| crystal | symmetry | case | theory | remark | result |
|---|---|---|---|---|---|
| CO2 | Pnma | at a pressure of 0.5 GPa | rev-vdW-DF2 | - | directionally averaged hole effective mass (harmonic mean) 3.690 m0 |
| CaTiPb2O6 | P4mm | - | GLLB-SC | - | directionally averaged hole effective mass (harmonic mean) 0.866 m0 |
| SrCu2SiS4 | P-42c | - | DFT (r2SCAN) | - | directionally averaged hole effective mass (harmonic mean) 1.559 m0; energy difference ΔE with respect to the I-42m ordered configuration 153.1 meV/atom |
| Ga2AlB2N5 | R3m | at a pressure of 3 GPa | vdW-DF3-opt2 | - | directionally averaged hole effective mass (harmonic mean) 0.712 m0 |
| CSe | Pnma | - | rev-vdW-DF2 | - | directionally averaged hole effective mass (harmonic mean) 1.856 m0 |
| Rb2NiBrCl2I | Amm2 | - | DFT (PBEsol) | doubtful | directionally averaged hole effective mass (harmonic mean) 3.815 m0 |
| Rb3TaTe4 | I-43m | - | DFT (PBEsol) | - | directionally averaged hole effective mass (harmonic mean) 0.782 m0 |
| C10Br8 | P21/c | - | DFT-LDA | - | directionally averaged hole effective mass (harmonic mean) 1.659 m0 |
| ScCsSe2O8 | P-3m1 | - | mTASK | doubtful | directionally averaged hole effective mass (harmonic mean) 3.397 m0 |
| C6H9N3S2 | P2_1 | ε_biax = -2.4% in the (001) plane | DFT-LDA | - | directionally averaged hole effective mass (harmonic mean) 7.418 m0 |
| K2SiAs2 | Ibam | - | DFT (r2SCAN) | - | directionally averaged hole effective mass (harmonic mean) 0.926 m0; Hill shear modulus 12.12 GPa; modulus of elasticity (Hill average) 31.07 GPa; Poisson's ratio (Hill) 0.282; vL (polycrystal) 3.729 km/s |
| LaYCu2O4 | P-3m1 | - | SCAN | doubtful | directionally averaged hole effective mass (harmonic mean) 3.441 m0 |
| Hf2CN4 | P-3m1 | +2% biaxial strain in the (0001) plane | DFT (r2SCAN) | - | directionally averaged hole effective mass (harmonic mean) 1.119 m0; strain-induced change in total energy 9.417 meV/atom; half-trace of the in-plane stress tensor (compression negative) 5.939 GPa |
| MgAg2ZrSe4 | I-4 | +1.2% biaxial strain in the (001) plane | AM05 | - | directionally averaged hole effective mass (harmonic mean) 1.064 m0 |
| C16H4I4N4 | P-1 | - | DFT-LDA | doubtful | directionally averaged hole effective mass (harmonic mean) 1.340 m0 |
| SnGeO3 | R-3 | +1% uniaxial strain along [11-20] | r2SCAN+rVV10 | - | directionally averaged hole effective mass (harmonic mean) 0.492 m0; strain-induced change in total energy 0.753 meV/atom; axial stress under uniaxial loading (tensile positive) 1.791 GPa |
| elpasolite Cs2NaYBr6 | Fm-3m | ε_biax = +1.6% in the (001) plane | DFT (PBEsol) | doubtful | directionally averaged hole effective mass (harmonic mean) 1.359 m0 |
| SrCa2WN4 | Pmn2_1 | - | DFT (PBEsol) | doubtful | directionally averaged hole effective mass (harmonic mean) 1.691 m0 |
| C18H14N2S4 | P21/c | -1% biaxial strain in the (100) plane | r2SCAN+D3(BJ) | doubtful | directionally averaged hole effective mass (harmonic mean) 4.017 m0 |
| C4HAs5 | P2_1/c | - | r2SCAN+D3(BJ) | - | directionally averaged hole effective mass (harmonic mean) 1.152 m0 |
| HfSnO4 | P-3m1 | - | DFT-LDA | - | directionally averaged hole effective mass (harmonic mean) 3.418 m0 |
| BeZnSi2As4 | C2 | - | DFT (PBEsol) | - | directionally averaged hole effective mass (harmonic mean) 0.211 m0; energy difference ΔE with respect to the I-4 ordered configuration 0.283 meV/atom |
| RbBaHgBi | F-43m | - | TM | - | directionally averaged hole effective mass (harmonic mean) 0.365 m0 |
| C28H12F4N4O2S2 | P-1 | - | HSEsol | doubtful | directionally averaged hole effective mass (harmonic mean) 2.334 m0 |